Calculations on interstitial oxygen near the interface between amorphous ZrO$_2$ and the underlying amorphous Al$_2$O$_3$ (a-Al$_2$O$_3$, 0.2 Å from interface 2, neighbours 1 Al + 1 O + 2 Zr at q = 0, 2 Al + 1 Zr at q = -2) with HSE06 (remark: one site in one model; the defect moves or rebonds away from this site; not converged with the cell's size; its depth differs with its charge; this method missed its lab check) yield an effective U for charge state -1 of -0.82 eV.
Calculations on Ta incorporated on the Nb sublattice (TaNb) in ferroelectric NbLiO$_3$ in R3c with r²SCAN (remark: this charge state isn't settled) yield a Q$_{Bader}$(Ta), q = +4 of 2.97 e.
Calculations on the splitting of surface-bound HCOOH into surface-bound CHOH and O on the iridium (111) surface already carrying 1.9 cyclopentadienyl ligands per square nanometer (slab cell with a surface area of 1.61 nm²) with optB88-vdW//rev-vdW-DF2 (remark: the same calculation in rev-vdW-DF2 missed its lab check on clean surfaces' barriers; the layer has a lower arrangement that the search missed; any barrier to entering the layer is left out) yield a transition-state energy relative to the gas-phase reactant of 0.15 eV.
With LAK on r2SCAN geometries, we obtain for an O atom (bonded to 2 In and 1 Ga at 1.80 to 2.12 Å) in a-In–Ga–Zn–O with cation ratio In:Ga:Zn = 10:1:1 (defect-free, melt-quenched sample 6) (remark: such values missed their lab check; a learned potential made the glass) a C_Q (e²qQ/h) of ¹⁷O of 4.44 MHz.